1. 1T-VS<sub>2</sub>: r²SCAN+D3(BJ) mean atomic volume 17.4 Å³ per atom